DFT results

At the r2SCAN+rVV10 level, the band of the Si-O stretch of OH bonded to Si (the lower in wavenumber of 2 such; one mode per cell) at the reacting site after the step O-H* + SiMe3(NMe2) → O-SiMe3* + HNMe2 on α-quartz SiO2(0001) with 9.7 geminal SiOH/nm² (1.4 nm² supercell) (remark: not checked against measurements; the product may have lower forms; less sure, as it couples to atoms that were held) shows a surface-normal component of the infrared intensity per cell of 12 km/mol.